{"compound": "Cd3Sb2I6", "space_group": "P-3m1, No. 164", "system": "hydrogen interstitial (H_i)", "method": "the study of a defect (r²SCAN+rVV10, against HSE06's band edges)", "defect's formation energy in mid-gap, under the growth that favours it [eV]": 1.69}
{"compound": "Re2Si3", "space_group": "I4/mmm", "system": "(103) surface", "method": "DFT (r2SCAN)", "surface energy [J/m²]": 2.05}